DFT results

Calculations on SiMe3Cl adsorbed on bare bixbyite In2O3(111) (coverage 0.56 per nm², intact) with RPBE-D3//r²SCAN+rVV10 (remark: not checked against measurements; at best metastable, as a reacted form is lower in r2SCAN+rVV10) yield an energy of adsorption, negative when adsorption is favorable of -0.83 eV. With ωB97M-V//r²SCAN+rVV10, we obtain for acetic acid (HAc) on a bare (101̄0)-oriented AlN substrate (coverage 1.08 per nm², intact) (remark: not checked against measurements; at best metastable, as a reacted form is lower in r2SCAN+rVV10) an energy of adsorption, negative when adsorption is favorable of -2.34 eV. With HSE06-D3//r²SCAN+rVV10, we obtain for SiPh(OMe)3 adsorbed on Si(100)-(2×1), with one OH and one H on each dimer, and every OH on the same side of the row (coverage 0.42 per nm², intact) (remark: not checked against measurements) an energy of adsorption, negative when adsorption is favorable of -0.99 eV. Calculations on N,N'-diisopropyl-N'',N''-dimethylguanidine adsorbed on bare Cu(111) (coverage 0.67 per nm², intact) with rev-vdW-DF2 (remark: the same calculation in r2SCAN+rVV10 missed its lab check) yield an energy of adsorption, negative when adsorption is favorable of -1.13 eV. With rev-vdW-DF2, we obtain for H₂ on EtCp-precovered Ru(0001) (2.5 EtCp/nm²) (1.59 nm² cell) (remark: this method missed its lab check on clean surfaces; an adsorbed state may be short-lived; only a state on top of the layer, and a chemisorbed one may have been missed) an Ead (negative = bound) of -0.11 eV. Calculations on SiH₄(ads) on bare monoclinic-phase ZrO₂(001) (coverage 0.93 per nm², intact) with r²SCAN+rVV10 (remark: not checked against measurements; the surface is metastable, as it has a lower form; at best metastable, as a reacted form is lower in r2SCAN+rVV10; a bond of the surface opens) yield an energy of adsorption, negative when adsorption is favorable of -1.55 eV. Calculations on the HCOOH adsorption complex on OH-covered amorphous HfO₂, with 6.7 OH groups/nm² (coverage 0.84 per nm², intact) with HSE06-D3//r²SCAN+rVV10 (remark: not checked against measurements; one small patch, and a learned potential made the glass; at best metastable, as a reacted form is lower in r2SCAN+rVV10) yield an energy of adsorption, negative when adsorption is favorable of -1.19 eV. With HSE06-D3//r²SCAN+rVV10, we obtain for AlHMe2 adsorbed on amorphous SiO2 with 4.1 OH per nm² (coverage 0.69 per nm², intact) (remark: the same calculation in r2SCAN+rVV10 missed its lab check; one small patch, and a learned potential made the glass; counts from the monomer, though the vapour can be largely dimers; the surface is metastable, as it has a lower form; at best metastable, as a reacted form is lower in r2SCAN+rVV10) an energy of adsorption, negative when adsorption is favorable of -1.33 eV. Calculations on C₂H₆ adsorbed on the clean RuAl(110) surface (coverage 1.00 per nm², intact) with rev-vdW-DF2 (remark: the same calculation in r2SCAN+rVV10 missed its lab check) yield an energy of adsorption, negative when adsorption is favorable of -0.37 eV. Calculations on Hf(NMe2)4 adsorbed on hydroxylated anatase TiO2(001), with 4.7 terminal OH per nm² (coverage 0.78 per nm², intact) with RPA@PBEsol//r²SCAN+rVV10 (remark: not checked against measurements; the real surface's reconstruction is left out; at best metastable, as a reacted form is lower in r2SCAN+rVV10) yield an energy of adsorption, negative when adsorption is favorable of -1.88 eV. Calculations on SiF₂ on O-precovered Ir(111) (quarter monolayer, fcc hollows, 2×2 periodicity) (coverage 0.98 per nm², intact) with rev-vdW-DF2 (remark: not checked against measurements; a bond of the surface opens) yield an energy of adsorption, negative when adsorption is favorable of -3.39 eV. Calculations on acetylacetone (enol) adsorbed on β-Si3N4(0001) with 6.0 NH2 and 6.0 NH per nm² (coverage 0.67 per nm², intact) with HSE06-D3//r²SCAN+rVV10 (remark: not checked against measurements; at best metastable, as a reacted form is lower in r2SCAN+rVV10) yield an energy of adsorption, negative when adsorption is favorable of -0.54 eV. With HSE06-D3//r²SCAN+rVV10, we obtain for (allyl)(cyclopentadienyl)palladium adsorbed on hydroxylated α-Al2O3(0001), with 15.3 bridging OH per nm² (coverage 0.73 per nm², intact) (remark: not checked against measurements) an energy of adsorption, negative when adsorption is favorable of -0.98 eV. Calculations on SiH3 adsorbed on bare NiAl(110) (coverage 1.08 per nm², intact) with rev-vdW-DF2 (remark: the same calculation in r2SCAN+rVV10 missed its lab check) yield an energy of adsorption, negative when adsorption is favorable of -2.56 eV. With RPBE, we obtain for H₂O on clean CoSi₂(111) with a Si-Co-Si trilayer termination (coverage 0.91 per nm², intact) (remark: not checked against measurements) an energy of adsorption, negative when adsorption is favorable of -0.06 eV. Calculations on SiCl3I adsorbed on Si-terminated C54-TiSi2(111) precovered with 8.8 Si per nm² (1.36 nm² cell) with optB88-vdW//rev-vdW-DF2 (remark: the same calculation in rev-vdW-DF2 missed its lab check on clean surfaces) yield an Ead (negative = bound) of -0.61 eV and a coverage-induced change in adsorption energy from the clean surface (positive if weaker) of -0.03 eV. With RPBE//rev-vdW-DF2, we obtain for Mo((CH3)3CN)2(N(CH3)2)2 adsorbed on Mo(111) (remark: the same calculation in rev-vdW-DF2 missed its lab check; some starts fell apart, so it may be short-lived) an Ead (negative = bound) of -0.34 eV and an energy of formation from Mo(s), CH₄(g), NH₃(g) and H₂(g) of 12.64 eV. Calculations on RuO₄ on the fully Si–OH terminated 4H-SiC(0001) surface (coverage 1.02 per nm², intact) with HSE06-D3//r²SCAN+rVV10 (remark: not checked against measurements; the gap nearly closes, so it's sensitive to the cell and method; an idealized termination) yield an energy of adsorption, negative when adsorption is favorable of -0.41 eV. Calculations on atomic Cl adsorbed on Si0.5Ge0.5(100)-(2×1), with one H on each dimer atom (coverage 0.82 per nm²) with r²SCAN+rVV10 (remark: not checked against measurements; one random arrangement of the alloy; a bond of the surface opens) yield an energy of adsorption, negative when adsorption is favorable of -2.25 eV and an adsorption energy E_ads, with ½ E(Cl₂) as the adsorbate reference of -0.94 eV. Calculations on MoOCl₃* on Si-terminated Mo₅Si₃(110) with optB88-vdW//rev-vdW-DF2 (remark: the same calculation in rev-vdW-DF2 missed its lab check; a bond is so stretched that an adsorbate may be little more than its pieces) yield an Ead (negative = bound) of -3.34 eV and an energy of formation from Mo(s), HCl(g), H₂O(g) and H₂(g) of -4.09 eV. Calculations on NH₃/Rh(111), clean surface (coverage 1.01 per nm², intact) with vdW-DF2 (remark: the same calculation in r2SCAN+rVV10 missed its lab check) yield an energy of adsorption, negative when adsorption is favorable of -0.86 eV. With rev-vdW-DF2, we obtain for HfCp2Cl2 adsorbed on bare W(110) (coverage 0.88 per nm², intact) (remark: the same calculation in r2SCAN+rVV10 missed its lab check; at best metastable, as a reacted form is lower in r2SCAN+rVV10) an energy of adsorption, negative when adsorption is favorable of -1.90 eV. Calculations on HfI₄ adsorbed on an amorphous Si₂N₂O surface terminated with 1.7 NH₂, 3.4 OH and 3.4 NH groups per nm² (coverage 0.85 per nm², intact) with HSE06-D3//r²SCAN+rVV10 (remark: not checked against measurements; one small patch, and a learned potential made the glass; the surface is metastable, as it has a lower form; a bond of the surface opens) yield an energy of adsorption, negative when adsorption is favorable of -1.93 eV.